Computed values

We ran PBEsol+DMFT on VPtS2Se2 (Pm) and found that its maximum dynamically screened moment of a d shell in the paramagnetic state is 1.018 Bohr magnetons, its largest instantaneous d-shell magnetic moment is 2.027 Bohr magnetons and its quasiparticle mass enhancement factor m*/mb is 1.804.